Simulation summary

| Formula | Space group | System | Method | Remark | Result |
|---|---|---|---|---|---|
| wurtzite Al0.67Sc0.33N with B on 8.33% of the cation sites | - | (0001) film at +2% biaxial strain, one quasi-random Al28Sc16B4N48 cell, single domain | DFT (PBEsol) | not checked against measurements | piezoelectric tensor element e33 3.36 C/m²; piezoelectric tensor element e31 -0.77 C/m²; piezoelectric tensor element e15 -0.13 C/m²; e31,f -3.77 C/m² |
| reaction Ir(EtCp)(cod)* → Ir(cod)* + (EtCp)* on Ir(111) precovered with 3.7 NH per nm² | - | 1.61 nm² cell, cod: 1,5-cyclooctadiene | optB88-vdW//rev-vdW-DF2 | the same calculation in rev-vdW-DF2 missed its lab check on clean surfaces' barriers; the search may have missed a lower arrangement of the layer; the saddle is mainly another motion than the bond's breaking; it binds differently on the clean surface; the clean surface's value is doubtful | coverage-induced shift of the transition-state energy from its clean-surface value, both relative to the gas phase 0.60 eV |
| zinc blende ZnSe | - | nitrogen interstitial | r2SCAN with HSE06 band edges | a lower state may be missing; such peaks were too low in GaN | luminescence peak if a centre of charge +1 captures an electron radiatively 1.30 eV |
| rock-salt AlN doped with 16.7 at.% B (cation basis) | - | zero pressure, one Al40B8N48 SQS | r2SCAN+rVV10 | - | effective coordination number around Al 5.6; average bond length of Al 2.008 Å; effective coordination number around B 2.9; average bond length of B 1.488 Å; effective coordination number around N 3.7; average bond length of N 1.786 Å |
| asymmetric 48.2° grain boundary (5 -7 1)/(-1 -1 1) (Σ15) in fluorite AuAl2 | - | - | PBEsol + Landauer transport | the same calculation in r2SCAN missed its lab check on pure metals' clean boundaries | ASR (area-specific resistance) 1.40 fΩ m²; mean probability of electron backscattering into the (5 -7 1) grain for incidence from that grain 50.0 %; mean probability of electron backscattering into the (-1 -1 1) grain for incidence from that grain 52.2 %; G/A (Landauer) 0.3659 ×10¹⁵ S/m² |
| supported Al_2 cluster on bare β-phase Si3N4(0001) | - | lowest-lying isomer found, unreacted with the support | DFT (PBEsol) | the same calculation in r2SCAN+rVV10 missed its lab check; the surface is metastable, as it has a lower form | energy gain per atom on clustering of isolated adatoms (positive if clustering is favourable) -0.48 eV; detachment energy of one atom to an isolated adatom -0.96 eV; energy per atom above the bulk-metal reference -0.58 eV; E_b/n relative to isolated gas-phase atoms (positive = bound) 4.39 eV |
| adsorbate-free Co (0001) facet | - | Si atom (in H5NSi3; bonded to H and N, and to 3 Co of the surface) of reacted trisilylamine (split into H8NSi3 (on Co) and H (on Co)), adsorption density 1.19 nm⁻² | RPBE ΔSCF on r2SCAN+rVV10 geometries | not checked against measurements; other products may be lower | Si 2p3/2 XPS chemical shift vs. Si bonded to 3 H and N in the free SiH3(NSi2H6) molecule, corrected by adding the work function of the surface without the adsorbate -1.90 eV |
| acid hydrolysis of the Si–C bond in the low-k organosilicate cluster model Si(CH3)2(OH)-CH3 by aqueous H3O⁺ | - | explicit solvation by 3 extra waters, 1 molar etchant, dissociative channel | DLPNO-CCSD(T)/CBS//B3LYP-D4 plus ωB97M-V/SMD solvation | this method missed its lab check; probably too high, as the hydronium must stay beside the bond | Gibbs energy of activation at 25 °C taken as the largest increase from the reactants or any preceding minimum 169.7 kJ/mol; log10 of the per-bond transition state theory rate in s⁻¹ at 25 °C in 1 M etchant -16.9 |
| Sc-doped InGaZnO4 (R3m, 25% of In sites substituted, 3.1×10²¹ cm⁻³) | - | Ga and Zn on separate crystal planes, periodically arranged neutral dopants, cell fixed to the undoped r2SCAN one, spin-orbit interaction omitted | DFT (r2SCAN) | not checked against measurements | number of free carriers each dopant contributes to the host bands 0.00 |
| bare (111) face of copper | - | (cyclopentadienyl)tris(dimethylamido)hafnium adsorbed on a full inhibitor layer of diethyl sulfide (bound by Et2S → C4H9S* + ½ H2; 2.7 per nm²), less one molecule per cell,, cell footprint 1.48 nm² | transition-state theory on r2SCAN+rVV10 | not checked against measurements; with estimated vibrations | k_B T² d ln k_des/dT for molecular desorption at 250 °C 0.88 eV; log10(ν_des / s⁻¹) for desorption of the intact molecule at 250 °C 19.1; log10 k_des (k_des in s⁻¹) for desorption of the intact molecule at 150 °C 8.6; log10 k_des (k_des in s⁻¹) for desorption of the intact molecule at 250 °C 10.7; log10 k_des (k_des in s⁻¹) for desorption of the intact molecule at 350 °C 12.0 |
| pre-abstraction complex for RhH(CO)4 + H → Rh(CO)4 + H2 (gas phase) | - | doublet state | PBE0-D3(BJ)//ωB97X-D3(BJ) | not checked against measurements | 298 K enthalpy referenced to the isolated reactants 0.0 kJ/mol |
| free-standing (112) slab of tetragonal (P42/nmc) ZrO2 with 8 cation layers | - | indices for (a, b, c) = (3.6, 3.6, 5.2) Å, 2 H2O(ads) per 37 Å² on each side | one-shot HSE06 on r2SCAN+rVV10 orbitals and geometries | not checked against measurements; it may have no barrier to the lower form; sensitive to the arrangement of H; only metastable; the k-mesh can miss a band edge | bulk-referenced electron affinity (average of the two surfaces) 1.90 eV |
| a 4-atom Mo cluster on Mo(110) | - | unreacted with the surface | DFT (PBEsol) | the same calculation in r2SCAN+rVV10 missed its lab check | energy of the heaped or upright form less the flat-lying form 2.23 eV |
| ethylenediamine-mediated aqueous-phase reaction of H2O with the silicon cluster model Si(SiH3)(OH)2-SiH3 that breaks the Si–Si bond | - | plus 3 explicit H2O, etchant conc. 1 M, proceeding associatively | ωB97M-V/SMD//B3LYP-D4 | this method missed its lab check | Gibbs energy of activation at 25 °C taken as the largest increase from the reactants or any preceding minimum 52.5 kJ/mol; log10 of the per-bond transition state theory rate in s⁻¹ at 25 °C in 1 M etchant 3.6; log k_2 (Eyring, per bond, k_2 in M⁻¹ s⁻¹, 25 °C, infinite dilution) 3.6 |
| the reaction TiCpCl3* + Al(CH3)2Cl* → TiCpCl2* + Al(CH3)2Cl2* on Al-terminated γ-TiAl(110) | - | - | RPBE//rev-vdW-DF2 | may include the slab's own magnetism; the program warned about an electronic state; a lower minimum lies just before the saddle; only an estimate, as no saddle converged; further bonds break past the saddle | ΔE‡ from the separately adsorbed reactants 0.86 eV |
| BN | F-43m | interstitial F | DFT (r2SCAN) | - | shortest F–B separation, defect charge +1 1.37 Å; shortest F–B separation, defect charge 0 1.30 Å |